DFT results

HfO2 in Pca2_1, #29, Ti dopant on a Hf site (TiHf), charge -2, spin 1, about C1 symmetry, nucleus: Hf with 7 O at 2.06 to 2.23 Å, 3.38 Å from the atom with the most spin by r²SCAN on HSE06 geometries (remark: the electron may be partly the host's own) => site spin magnetisation (Voronoi-cell integration) 0.016 electrons